{"compound": "Zr0.7Nb0.3O2.15 on a GaN substrate", "method": "r²SCAN with hybrid band edges", "remark": "a learned potential made the glass; this method failed a lab check: barrier for electrons", "electron barrier [eV]": 0.844}
{"compound": "Be/diamond(111) Schottky contact", "method": "r²SCAN with HSE06 band edges", "remark": "this method failed its lab check", "electron barrier [eV]": 4.75, "hole barrier [eV]": 0.54}
{"compound": "delafossite PtCoO2(01-12) contact to half-Heusler NbFeSb(110)", "method": "r²SCAN+rVV10 with HSE06 band edges", "remark": "this method failed a lab check: a barrier's change between two metals on one substrate", "electron barrier [eV]": 0.67, "hole barrier [eV]": 0.59}
{"compound": "YPt3/GaAs(110) Schottky contact", "method": "r²SCAN with HSE06 band edges", "remark": "this method failed its lab check", "electron barrier [eV]": 0.85, "hole barrier [eV]": 0.38}
{"compound": "TiSi2(001) [Cmcm] contact to orthorhombic MgB4(001)", "method": "r²SCAN+rVV10 with HSE06 band edges", "remark": "this method failed a lab check: a barrier's change between two metals on one substrate", "electron barrier [eV]": 0.72, "hole barrier [eV]": -0.05}
{"compound": "fcc Al(100) contact to tetragonal HfO2(001)", "method": "r²SCAN+rVV10 with HSE06 band edges", "remark": "this method failed a lab check: a barrier's change between two metals on one substrate", "electron barrier [eV]": 1.26, "hole barrier [eV]": 5.04, "experiment": "Al on HfO2: Schottky barrier for electrons = 2.5 eV (ALD film on (100) Si, internal photoemission)"}
{"compound": "α-Ti3AlC2(0001) contact to orthorhombic GdAlO3(110)", "method": "r²SCAN+rVV10 with HSE06 band edges", "remark": "this method failed a lab check: a barrier's change between two metals on one substrate; 4f levels left out", "electron barrier [eV]": 2.74, "hole barrier [eV]": 4.10}
{"compound": "P63/mmc Pm(0001) on P-3m1 ZrS2(0001)", "method": "r²SCAN+rVV10 with HSE06 band edges", "remark": "this method failed a lab check: a barrier's change between two metals on one substrate; 4f levels left out", "electron barrier [eV]": 0.23, "hole barrier [eV]": 1.44}
{"compound": "tetragonal Nb3Si2(110) contact to trigonal La2O3(0001)", "method": "r²SCAN+rVV10 with HSE06 band edges", "remark": "this method failed a lab check: a barrier's change between two metals on one substrate", "electron barrier [eV]": 1.19, "hole barrier [eV]": 4.08}
{"compound": "amorphous P0.5Sc0.5O1.71N0.19 on 4H-SiC", "method": "r²SCAN with hybrid band edges", "remark": "a learned potential made the glass; this method failed a lab check: barrier for electrons", "electron barrier [eV]": 2.414}
{"compound": "BeAl2O4(100) with a Pt(111) overlayer", "method": "r²SCAN+rVV10 with HSE06 band edges", "electron barrier [eV]": 5.95}
{"compound": "NaCl-type ThGe(100) contact to β-Lu2Si2O7(010)", "method": "r²SCAN+rVV10 with HSE06 band edges", "remark": "this method failed a lab check: a barrier's change between two metals on one substrate", "electron barrier [eV]": 1.99, "hole barrier [eV]": 4.73}